DFT results

Task: estimate the DFT-PBEsol result for tetragonal TaAsO₅ in P4/n, no. 85.
Answer: modulus of rigidity (Hill average) 62.96 GPa, VRH Young's modulus 145.3 GPa, single-crystal elastic constant C11 187.7 GPa, single-crystal elastic constant C12 -39.66 GPa and single-crystal elastic constant C13 41.29 GPa

Task: estimate the DFT-r2SCAN result for orthorhombic Ru₂AgCu₃ (010) in Amm2, no. 38 (7.5 Å thick layer).
Answer: computed bandgap 0.00 eV

Q: What does DFT-HSE06 give for monoclinic MgCdSe₂ (010) in Cm, no. 8 (4.3 Å thick layer)?
A: The E_surf is 0.33 J/m2.

Task: estimate the MACE-MPA-0 (machine-learned potential) result for Ba3SrCu4O8 in Cm.
Answer: atomic volume 16.5 A^3/atom

Q: What does DFT-PBEsol give for orthorhombic Pb₂CdTe₃ in Immm, no. 71?
A: The bulk modulus K is 47 GPa.

Task: estimate the vdW-DF-C09 result for the point defect Sb_Cu (site 1 of 2) in orthorhombic Ba₂Cu₃O₄Br₂ in Fmmm, no. 69 (1 out of 9).
Answer: DOS within ~0.4 eV of E_F 0.247 states/eV per atom, net spin magnetic moment per cell 0.005 μ_B and maximum local spin moment 0.002 μ_B

Q: What does r2SCAN+rVV10+SOC give for Pd substituting for Cu in Pt5Cu2Ga in Pbam (1 in 8) (remark: doubtful: it includes the strain energy of another functional's geometry)?
A: The ΔE_sub is 0.26 eV.

Task: estimate the rVV10 result for a sheet of monoclinic HfZrSSe₃ in Cm, no. 8 (N = 3 layers).
Answer: cleaving energy 0.40 J/m2

Task: estimate the PET-OMat-S (machine-learned potential) result for tetragonal Co₄Ni in I4/m, no. 87.
Answer: single-crystal elastic constant C44 138.9 GPa, VRH Poisson's ratio 0.264, longitudinal wave velocity of the polycrystalline aggregate 5.724 km/s, speed of sound (shear waves, polycrystal) 3.239 km/s and elastic-constant Debye temperature T_D 484.6 K

Task: estimate the DFT-r2SCAN result for rhombohedral Hf₂AlN (11-20) in R-3m, no. 166 (7.9 Å thick layer).
Answer: average nearest-neighbor distance 2.336 Å, vertical distance between the film's topmost and bottommost nuclei 6.314 Å and minimum distance between any two atoms 2.099 Å

Task: estimate the DFT-PBEsol result for the (100) face of tetragonal dimagnesium silicide (Mg₂Si) in P4/nmm, no. 129 (8.3 Å thick layer).
Answer: DOS within ~0.2 eV of E_F 0.225 states/eV per atom

Q: What does PET-OMat-S (machine-learned potential) give for tetragonal K₂CdSnS₄ in I-42m, no. 121?
A: The atomic volume is 26.9 A^3/atom.